[hybrid DFT (HSE06)] La₂Se₂HF [P-6m2]: computed widest gap in the density of states around EF = 2.644 eV, computed electronic gap between occupied and empty levels = 2.644 eV
[MACE-MPA-0 (machine-learned potential)] Mn5Ni [P-62m], (10-10) surface, 14.8 Å film: surface energy γ = 2.39 J/m2
[r2SCAN+rVV10] RbGaCr2O8 [C2/m], Sr substituting for Rb, 1 in 4 (remark: doubtful: it includes the strain energy of another functional's geometry): substitution energy E_sub = -2.35 eV
[DFT (r2SCAN)] BaSn₄Sb₂ [R-3m], neutral Sn vacancy defect (10-fold site), 28-atom host supercell (remark: doubtful): density of states N(E) averaged over approximately EF ± 0.4 eV = 0.399 states/eV per atom
[DFT (PBEsol)] cubic BaSi₂, Eu on the Ba site, site fraction 1/8: substitution energy E_sub = -0.03 eV
[r2SCAN+SOC] Sr6AgCu [P-31c], Pd substituting for Ag, 1 in 4 (remark: doubtful: it includes the strain energy of another functional's geometry): substitution energy E_sub = -0.97 eV
[DFT (PBEsol)] ordered In₀.₅Ga₀.₅P(11-20) slab [R-3m], t_film = 4.0 Å: conduction band minimum below the vacuum level = 4.34 eV
[HISS+SOC] BaMgF₄(010) slab [Cmcm], t_film = 21.6 Å: E_vac − E_VBM = 10.60 eV